{"compound": "free-standing (001) slab of antipolar orthorhombic (Pbca) ZrO2 with 6 cation layers", "system": "Miller indices referred to the 10.1 × 5.3 × 5.1 Å cell, unpassivated, 1 La_Zr + 1 H_i per 53 Å² surface cell, dopants in the second cation layer", "method": "LDA on r2SCAN+rVV10 geometries", "remark": "not checked against measurements", "ΔE_sol (host + hexagonal La2O3 + H2O → doped host + monoclinic ZrO2) [eV per La]": -0.730, "doping-induced change in the vacuum level difference (dopant-side surface minus opposite surface) [eV]": 0.07}
{"compound": "anatase TiO2 (101) (bulk I41/amd, free-standing slab, 6 cation layers)", "system": "p(2×1), clean surfaces, 1 La on Ti sites plus 1 H interstitial per 39 Å², dopants in the central layers", "method": "LDA on r2SCAN+rVV10 geometries", "remark": "not checked against measurements", "solution energy (taking up hexagonal La2O3 and H2O and giving off rutile TiO2) [eV per La]": 1.247, "unsigned change in vacuum-level step relative to the undoped film [eV]": 0.08}
{"compound": "slab model of the orthorhombic Pca21 Hf0.5Zr0.5O2 (111) surface (free-standing, 6 cation layers)", "system": "polar axis c, Hf and Zr in alternate planes, with 1 × (OH⁻ added on the positive face and H⁺ added on the negative face), doped with 2 La for Hf and 1 O vacancy per 45 Å² cell, dopants in the middle layers", "method": "one-shot HSE06 on r2SCAN+rVV10 orbitals and geometries", "remark": "not checked against measurements; the doped film is only metastable", "ΔE_sol(La) (hex. La2O3 in, monoclinic HfO2 out) [eV per La]": 0.236}